| crystal | symmetry | system | method | remark | result |
|---|---|---|---|---|---|
| monoclinic HfO₂ | #14 | Zr replacing Hf adjacent to Nb replacing Hf, charge -1, spin 1, about C1 symmetry, nucleus: O with 3 Hf at 2.12 to 2.23 Å and 1 Nb at 2.22 Å, 2.22 Å from the atom with the most spin | r2SCAN on HSE06 geometries | - | ¹⁷O NQCC -0.93 MHz; spin density integrated over the atom's Voronoi cell 0.059 electrons |
| alpha-quartz O₂Si | - | S replacing O adjacent to B replacing Si, charge +2, spin 1/2, about C1 symmetry, nucleus: O with 2 Si at 1.59 to 1.63 Å, 3.81 Å from the atom with the most spin | r2SCAN on HSE06 geometries | - | ¹⁷O NQCC -5.35 MHz; spin density integrated over the atom's Voronoi cell 0.004 electrons |
| tetragonal O₃SrTi | - | vanadium replacing Ti, charge 0, spin 1/2, about C1 symmetry, nucleus: O with 1 V at 1.75 Å, 1 Ti at 2.19 Å and 2 Sr at 2.70 to 2.73 Å, 1.75 Å from the atom with the most spin | r2SCAN on HSE06 geometries | some of the distortion may be the host's own | ¹⁷O NQCC -0.52 MHz; spin density integrated over the atom's Voronoi cell -0.052 electrons |
| rutile O₂Sn | - | Zn replacing Sn, charge +2, spin 2, about C2v symmetry, nucleus: O with 2 Sn at 2.16 Å and 1 Zn at 2.33 Å, with the most spin, mean of 2 alike | r2SCAN on HSE06 geometries | a lower, rearranged state exists | ¹⁷O NQCC -13.1 MHz; spin density integrated over the atom's Voronoi cell 0.879 electrons |
| beta-Ga2O3 | C2/m | Rh on Ga's site, charge +2, spin 1, on the Ga site with 6 O at a mean 2.00 Å, about Cs symmetry, nucleus: O with 1 Rh at 1.91 Å and 2 Ga at 1.91 Å, 1.91 Å from the atom with the most spin | r2SCAN on HSE06 geometries | the sign means little, as η is near 1 | ¹⁷O NQCC 4.75 MHz |
| α-Al2O3 | R-3c | F on O's site next to Ge on Al's site, charge -1, spin 1/2, about C1 symmetry, nucleus: O with 4 Al at 1.88 to 1.96 Å, 2.91 Å from the atom with the most spin | r2SCAN on HSE06 geometries | this charge is never the stable one | ¹⁷O NQCC 2.54 MHz; spin density integrated over the atom's Voronoi cell 0.055 electrons |
| monoclinic O₂Zr | #14 | Pd replacing Zr, charge +2, spin 1, about C1 symmetry, nucleus: O with 1 Pd at 2.10 Å and 3 Zr at 2.20 to 2.53 Å, 3.13 Å from the atom with the most spin | r2SCAN on HSE06 geometries | a lower, rearranged state exists | ¹⁷O NQCC -5.30 MHz; spin density integrated over the atom's Voronoi cell 0.064 electrons |
| HfZrO4 | Pc | Sc on Hf's site next to interstitial H, polar orthorhombic phase, Hf and Zr in alternate (001) planes, charge +1, spin 1/2, about C1 symmetry, nucleus: O with 1 Hf at 2.03 Å, 1 Sc at 2.11 Å and 1 Zr at 2.16 Å, 2.65 Å from the atom with the most spin | PBEsol on HSE06 geometries | the sign means little, as η is near 1 | ¹⁷O NQCC 1.04 MHz |
| A-La₂O₃ | - | Ti replacing La, charge 0, spin 1/2, about Cs symmetry, nucleus: O with 1 Ti at 1.98 Å and 3 La at 2.36 to 2.37 Å, 1.98 Å from the atom with the most spin | r2SCAN on HSE06 geometries | the sign means little, as η is near 1 | ¹⁷O NQCC -1.63 MHz |
| zircon-type HfO₄Si | - | F replacing O adjacent to Al replacing Si, charge -1, spin 1/2, about Cs symmetry, nucleus: O with 1 Si at 1.63 Å and 2 Hf at 2.11 to 2.25 Å, 4.35 Å from the atom with the most spin, mean of 2 alike | PBEsol on HSE06 geometries | this charge is never the stable one; the sign means little, as η is near 1 | ¹⁷O NQCC -2.58 MHz |
| MgO | - | N replacing O adjacent to B replacing Mg, charge +1, spin 1/2, about Cs symmetry, nucleus: O with 5 Mg at 1.99 to 2.06 Å, 2.9 Å from the atom with the most spin, mean of 2 alike | r2SCAN on HSE06 geometries | this charge is never the stable one | ¹⁷O NQCC 0.81 MHz; spin density integrated over the atom's Voronoi cell 0.032 electrons |
| O₄SiZr | #141 | P replacing Si adjacent to F replacing O, charge +1, spin 1/2, about Cs symmetry, nucleus: O with 1 P at 1.54 Å and 2 Zr at 2.27 to 2.28 Å, 1.54 Å from the atom with the most spin | r2SCAN on HSE06 geometries | this charge is never the stable one | ¹⁷O NQCC -5.08 MHz; spin density integrated over the atom's Voronoi cell 0.083 electrons |
| bixbyite O₃Y₂ | - | N replacing O adjacent to Ge replacing Y, charge -1, spin 1/2, on the Y site with 6 O at a mean 2.28 Å, about C1 symmetry, nucleus: O with 1 Ge at 1.91 Å and 3 Y at 2.32 to 2.40 Å, 1.91 Å from the atom with the most spin | r2SCAN on HSE06 geometries | this charge is never the stable one | ¹⁷O NQCC -4.03 MHz; spin density integrated over the atom's Voronoi cell 0.078 electrons |
| anatase O₂Ti | - | Ni replacing Ti, charge +1, spin 1/2, about Cs symmetry, nucleus: O with 1 Ni at 1.88 Å and 2 Ti at 1.96 to 1.99 Å, 2.6 Å from the atom with the most spin, mean of 2 alike | r2SCAN on HSE06 geometries | a lower, rearranged state exists | ¹⁷O NQCC -6.64 MHz; spin density integrated over the atom's Voronoi cell 0.030 electrons |
| alpha-quartz GeO₂ | #152 | Y replacing Ge adjacent to Y replacing Ge, charge -1, spin 1/2, about C1 symmetry, nucleus: O with 2 Ge at 1.77 to 1.93 Å and 1 Y at 2.37 Å, part of the defect, 2.42 Å from the atom with the most spin | PBEsol on HSE06 geometries | this charge is never the stable one; the sign means little, as η is near 1 | ¹⁷O NQCC -5.43 MHz |
| OZn | - | N replacing O adjacent to Ag replacing Zn, charge +3, spin 1/2, about Cs symmetry, nucleus: O with 4 Zn at 1.98 to 2.01 Å, 4.82 Å from the atom with the most spin | r2SCAN on HSE06 geometries | - | ¹⁷O NQCC 0.97 MHz; spin density integrated over the atom's Voronoi cell -0.009 electrons |